DFT results

Q: What does r2SCAN+rVV10 give for the ligand transfer F* + SiI4 → I* + SiFI3, which hands I to a top La atom (originally bonded to 9 F) on LaF3(0001) (1.33 nm² cell) (remark: other bonds change too)?
A: The length of the newly formed I-La bond in the product is 3.45 Å.